DFT results

At the r²SCAN level, CsCuZrSe2S [Cmcm, no. 63] shows a volumetric mass density of 5.12 g/cm³, an energy relative to competing phases of -3 meV/atom and an energy of cohesion of 4.44 eV per atom.

At the r²SCAN+rVV10 level, α-tin(II) selenide shows a volumetric mass density of 6.04 g/cm³, an energy relative to competing phases of -91 meV/atom and an energy of cohesion of 3.56 eV per atom. Measurements on it find a density of 6.179 g/cm³ (273 K) and a cohesive energy of 619 kJ/mol (heats of formation).

According to r²SCAN, Nb16N17 [Pmm2, no. 25] has a volumetric mass density of 8.06 g/cm³, an energy relative to competing phases of 23 meV/atom, an energy of cohesion of 6.88 eV per atom and an electronic density of states at the Fermi level N(EF) of 0.16 per eV per atom.

According to r²SCAN, Ca2Hf3S8 [Pbam, no. 55] has a volumetric mass density of 4.51 g/cm³, an energy relative to competing phases of 19 meV/atom and an energy of cohesion of 5.60 eV per atom.